Computed values

Calculations on orthorhombic Cr3GeC in Cmcm (j: 0.55, double counting: fixed, bands: pbesol, kelvin: 600) with PBEsol+DMFT at 600 K with J = 0.55 eV and a fixed double counting yield a magnetic ions' share of the states at the poorer edge of the gap by DMFT, taken as 0 if there is no gap or a wide band sets it of 0.00 %.